Crystal & Space group & Functional & Result \\
\hline
La2MnIr3P4 & P-4m2 & r²SCAN & nearest neighbours (Ir–P) 2.36 Å; nearest neighbours (Mn–P) 2.49 Å; nearest neighbours (La–P) 3.14 Å \\
InGa2CrS6 & C2/c & r²SCAN & electron density of states mass 3.9 m_e; effective density of conduction states at 300 K 2e+20 per cm³; distance to the next conduction band of its spin 0.14 eV; hole mass 1.9 m_e; hole density of states mass 5.9 m_e; effective density of valence states at 300 K 3.6e+20 per cm³ \\
Zr10C9 & C2/c & r²SCAN & elastic constant (C46) -7.0 GPa \\
YNiCu & Pmma & r²SCAN & bulk modulus 96 GPa \\
Ti6PtGa & Pm-3 & r²SCAN & electrons per atom (filled shells, Ti 3d) 2.9; band centre from the Fermi level (filled shells, Ti 3d) -1.17 eV; electrons per atom (filled shells, Pt 5d) 8.8; band centre from the Fermi level (filled shells, Pt 5d) -4.09 eV; electrons per atom (filled shells, Ga 4s) 1.2; band centre from the Fermi level (filled shells, Ga 4s) -6.92 eV \\
C8H14 & P21/c & r2SCAN+rVV10 & mean Bader basin volume (C) 10.6 Å³; mean Bader basin volume (H) 6.9 Å³ \\
ScZr4N & C2/c & r²SCAN & resistivity times mean free path along worst axis 32.9 ×10⁻¹⁶ Ω m² \\
Pd5Pt6Sb & Immm & r²SCAN & states at the Fermi level 1.21 per eV per atom \\
RbAgAu2S2 & C2/m & r2SCAN+rVV10 shifted to the HSE06 gap & refractive index at 589 nm (at 10° from c) 2.46; refractive index at 589 nm (nearly perpendicular to the bc plane) 2.64; refractive index at 589 nm (along b) 2.80 \\
C6H16Br4CuN2 & P-1 & r2SCAN+rVV10 & mean Bader charge (N) -1.10 e; mean Bader charge (H) 0.17 e; mean Bader charge (Cu) 0.77 e; mean Bader charge (C) 0.17 e; mean Bader charge (Br) -0.58 e \\
Rb2TlAlO4 & I-4 & r²SCAN & electron mass (in the ab plane) 0.53 m_e; electron mass (along c) 0.52 m_e \\
La6Si2ON & Fm-3m & r²SCAN & absorption of a small sphere in water (400 to 700 nm) 19 μm²/μm³; absorption of a small sphere in water (700 to 1350 nm) 9.0 μm²/μm³ \\
Y5Ru4Cu & P4/mmm & r²SCAN & elastic constant (C11) 197 GPa; elastic constant (C12) 58.6 GPa; elastic constant (C13) 69.3 GPa; elastic constant (C33) 158 GPa; elastic constant (C44) 38.1 GPa; elastic constant (C66) 37.0 GPa \\
CuAsTe & Pnma & r²SCAN & computed band gap 0.00 eV \\
Cs4InAsCl12 & P4/mmm & HSE & computed band gap with spin-orbit coupling 1.58 eV \\
CrMnFeGa & F-43m & r²SCAN & states at the Fermi level 0.62 per eV per atom \\
Zr3Cu2Zn3 & P-62m & r²SCAN & field gradient Vzz (Zr) 8.04 ×10²¹ V/m²; field gradient's asymmetry (Zr) 0.34; quadrupole coupling size (Zr) 34.2 MHz; highest NQR line (Zr) 10.1 MHz; field gradient Vzz (Cu) 0.83 ×10²¹ V/m²; field gradient's asymmetry (Cu) 0.00 \\
TaMoPt2 & P4/mmm & r²SCAN & states at the Fermi level per eV per atom of its element (Ta 5d) 0.51; states at the Fermi level per eV per atom of its element (Mo 4d) 1.69; states at the Fermi level per eV per atom of its element (Pt 5d) 0.53 \\
YPt2Si & Cmcm & r²SCAN & plasma frequency 3.71 eV; rms Fermi velocity 5.65 ×10⁵ m/s; resistivity times mean free path 21.8 ×10⁻¹⁶ Ω m²; lowest plasma frequency 2.97 eV; highest plasma frequency 4.79 eV; resistivity times mean free path along best axis 13.5 ×10⁻¹⁶ Ω m² \\
Ni2Au2Zn3 & C2/m & r²SCAN & reflectance (450 nm) 53 %; reflectance (550 nm) 54 %; reflectance (633 nm) 57 %; reflectance (650 nm) 58 % \\
AgBiF4 & I41md & r²SCAN & electron mass (in the ab plane) 5.5 m_e; electron mass (along c) 1.1 m_e \\
Sc2TiMnSi2 & P-4m2 & r²SCAN & net moment 0.23 μB per atom \\
NiSn(PO4)2 & P21/m & r2SCAN+U & electrons per atom (filled shells, Ni 3d) 8.2; band centre from the valence band top (filled shells, Ni 3d) -2.23 eV; electrons per atom (filled shells, Sn 5s) 0.6; band centre from the valence band top (filled shells, Sn 5s) -8.13 eV; electrons per atom (filled shells, Sn 5p) 0.9; band centre from the valence band top (filled shells, Sn 5p) -5.58 eV \\
Sr2AgZn3 & Imm2 & r²SCAN & resistivity times mean free path along worst axis 17.9 ×10⁻¹⁶ Ω m² \\